Computed values

Q: What does WC give for FeCo2Ge [Fm-3m]?
A: The density of states within about 0.4 eV of the Fermi energy is 1.153 states/eV per atom, the spin polarization ratio near the Fermi energy is -68.37 %, the largest on-site spin moment is 2.718 Bohr magnetons, the MAE (positive for easy axis) is 0.000 meV atom⁻¹, the MCA energy density (+ easy axis, − easy plane) is 0.000 MJ/m³ and the orbital moment of the most magnetic element is 0.087 Bohr magnetons.

Task: estimate the DFT-PBEsol result for La2RuPd [No. 225].
Answer: density of states within about 0.4 eV of the Fermi energy 0.593 states/eV per atom

Task: estimate the r2SCAN-L result for a substitutional titanium impurity at the aluminum site in WAl12 [No. 204] (4.17% Ti).
Answer: density of states within about 0.4 eV of the Fermi energy 0.394 states/eV per atom

Task: estimate the DFT-HSE06 result for AlB2-type yttrium disilicide.
Answer: density of states within about 0.4 eV of the Fermi energy 0.470 states/eV per atom

Q: What does HSE06+D3(BJ) give for Mg substituting for In (site 2 of 2) in In3Te4 [R-3m] (1 in 12) (remark: doubtful)?
A: The density of states within about 0.4 eV of the Fermi energy is 0.178 states/eV per atom.

Task: estimate the r2SCAN+D3(BJ) result for a neutral missing oxygen atom in AgCu3V4O12 [No. 204] (40-atom cell) (remark: doubtful: the cells may be in different spin or electronic states, so their differences needn't come from the stated change).
Answer: density of states within about 0.4 eV of the Fermi energy 0.282 states/eV per atom

Task: estimate the optB88-vdW result for a neutral Sr-on-Au antisite in Sr2Pt3AuAs4 [P-4m2] (40-atom cell).
Answer: density of states within about 0.4 eV of the Fermi energy 0.361 states/eV per atom

Q: What does DFT-PBEsol give for a substitutional beryllium impurity at the aluminum site (next to 3 C) in Al8C3N4 [No. 166] (1 in 24)?
A: The density of states within about 0.4 eV of the Fermi energy is 0.121 states/eV per atom.

Task: estimate the DFT-HSE06 result for a substitutional zinc impurity at the magnesium site in MgScIrPt [No. 99] (1 in 8).
Answer: density of states within about 0.4 eV of the Fermi energy 0.184 states/eV per atom

Q: What does HISS give for Mg3AuZn8 [No. 160]?
A: The density of states within about 0.4 eV of the Fermi energy is 0.209 states/eV per atom.

Q: What does DFT-HSE06 give for a substitutional chlorine impurity at the tellurium site in Cu2ZnAlTe4 [No. 121] (1 in 16)?
A: The density of states within about 0.4 eV of the Fermi energy is 0.331 states/eV per atom.

Task: estimate the SCAN+rVV10 result for MoP (molybdenum phosphide) [No. 156].
Answer: density of states within about 0.4 eV of the Fermi energy 0.389 states/eV per atom

Task: estimate the DFT-PBEsol result for a neutral Pt-on-Pd antisite (14-fold site) in BaPt4Pd8 [C2/m] (26-atom cell).
Answer: density of states within about 0.4 eV of the Fermi energy 1.195 states/eV per atom

Q: What does DFT-r2SCAN give for a substitutional zirconium impurity at the molybdenum site in VMoO5 (vanadyl molybdate) [No. 85] (1 in 4)?
A: The density of states within about 0.4 eV of the Fermi energy is 0.159 states/eV per atom, the spin polarization ratio near the Fermi energy is 67.99 %, the total magnetization of the cell is 1.995 Bohr magnetons and the largest on-site spin moment is 0.439 Bohr magnetons.

Task: estimate the optB88-vdW result for BaMg4Ge3 [No. 123].
Answer: density of states within about 0.4 eV of the Fermi energy 0.173 states/eV per atom

Q: What does DFT-HSE06 give for a substitutional aluminum impurity at the gallium site (site 2 of 3) in Mg2NiGa8 [No. 65] (1 in 24)?
A: The density of states within about 0.4 eV of the Fermi energy is 0.303 states/eV per atom.

Task: estimate the DFT-r2SCAN result for a neutral tungsten-on-molybdenum antisite defect in Nb2W3Mo2 [No. 166] (28-atom cell).
Answer: density of states within about 0.4 eV of the Fermi energy 0.441 states/eV per atom

Task: estimate the EV93 result for HfRhGe [No. 157].
Answer: density of states within about 0.4 eV of the Fermi energy 0.569 states/eV per atom

Task: estimate the HISS result for a neutral missing nitrogen atom (site 3 of 3) in Hf3Zr2C2N3 [No. 107] (50-atom cell).
Answer: density of states within about 0.4 eV of the Fermi energy 0.210 states/eV per atom

Q: What does DFT-r2SCAN give for a substitutional sulfur impurity at the carbon site in LuB2C [No. 55] (1 in 8)?
A: The density of states within about 0.4 eV of the Fermi energy is 0.186 states/eV per atom.

Task: estimate the r2SCAN+SOC result for a substitutional hafnium impurity at the calcium site in Ca2LaAl9 [No. 166] (1 in 8).
Answer: density of states within about 0.4 eV of the Fermi energy 0.419 states/eV per atom

Task: estimate the DFT-PBEsol result for LuMnRuSi2 [No. 119].
Answer: density of states within about 0.4 eV of the Fermi energy 0.522 states/eV per atom, spin polarization ratio near the Fermi energy -22.56 %, Voigt–Reuss–Hill shear modulus 79.28 GPa, polycrystalline Young's modulus (Hill) 204.2 GPa, C11 240.4 GPa and C12 120.8 GPa

Q: What does SCAN+rVV10 give for Ca6Ta6W2N15Cl [No. 160]?
A: The density of states within about 0.4 eV of the Fermi energy is 0.369 states/eV per atom.

Q: What does DFT-r2SCAN give for a substitutional vanadium impurity at the tungsten site in W4MoO12 [No. 139] (1 in 8)?
A: The density of states within about 0.4 eV of the Fermi energy is 0.286 states/eV per atom, the spin polarization ratio near the Fermi energy is 11.87 % and the largest on-site spin moment is 1.241 Bohr magnetons.